At the r²SCAN level, a Si vacancy with added H near the interface of SiO2 on the polar faces of 4H-SiC (3.2 Å into the 4H-SiC from interface 1, the Si face, (0001), of 4H-SiC against SiO2) (remark: one site in one model; one charge is only metastable; the defect moves or rebonds away from this site; the same calculation in HSE06 missed its lab check) shows a (+2/+1) charge transition level above the VBM of 4H-SiC of -0.31 eV.